According to transition-state theory on r2SCAN+rVV10 (no better than guessing on published processes), the initial uptake of tetrakis(dimethylamido)hafnium after the inhibitor butylphosphonic acid (100 Pa; a layer with a one-molecule gap in each cell wherever it stays) on bare TiSi₂(001) (C54 phase) vs OH-terminated amorphous HfO₂ (6.7 groups/nm²) (precursor gas at 10 Pa) (remark: this method missed its lab check on sticking probabilities; first steps on ideal surfaces, not a film's selectivity; one patch of a glass that a learned potential made; the slab has a lower form; this approach missed its lab check on selectivity; uptake on HfO2 may be too high; uptake on TiSi2(001) is rough) has a log10 of the uptake rate on TiSi2(001) over that on HfO2 (150 °C) of -5.2 and a log10 of the uptake rate on TiSi2(001) over that on HfO2 (250 °C) of -5.4. According to r2SCAN+rVV10, monoclinic P21/c ZrO₂ co-doped with Gd (3.12%) and Ta (3.12%) on the cation sublattice (relaxed lattice parameters and positions (zero stress), one Zr₃₀GdTaO₆₄ SQS, no configurational averaging) has a mean Bader charge of Gd of 2.20 e, a mean Bader charge of Zr of 2.68 e, a mean Bader charge of Ta of 3.03 e and a mean Bader charge of O of -1.34 e. At the r²SCAN level, C54 TiSi₂ with S substituted on Si sites at the (113) twin boundary (substituting on the most open Si site, one solute atom per 0.72 nm², with a the shortest axis and c the longest) (remark: not checked against measurements) shows a segregation energy from a substitutional site in bulk TiSi2 (negative if bound) of -0.31 eV. According to r2SCAN+rVV10, the reaction Cl* + H* → HCl(g) (recombinative desorption) at the two atoms of one dimer (Si-Cl and Si-H) on Si(001)-2×1 with H background coverage around the reaction site and one C atom just beneath that site (A = 2.36 nm² per surface cell) has a zero-point correction to the reaction energy (to the separated products) of -0.08 eV.